1. thermal ALD of Ni2Al3 on Al-terminated Ni2Al3(10-11) from Ni(Me-amd)2, then Al(CH3CH(CH2)CH3)3, doses: 10 Pa for 2 s then 100 Pa for 10 s, with 5 s purges, Me-amd: N,N'-dimethylacetamidinate: a mean-field microkinetic model on optB88-vdW//rev-vdW-DF2 (worse than guessing on published processes) (remark: this model missed its lab check; growth from the precursor alone may be false; the precursor already loosens a ligand as it lands; the model has no sink for the precursor's carbon, so any that stays limits growth; saturation is unsure, as dense layers rebuild the surface; no growth of Ni2Al3, with solid C favoured; that may be false, as this functional puts deposition too far uphill; the co-reactant alone keeps depositing its own metal) net Al atom uptake per ALD cycle at 200 °C 0.00 atoms/nm², net Ni atom uptake per ALD cycle at 200 °C 0.00 atoms/nm²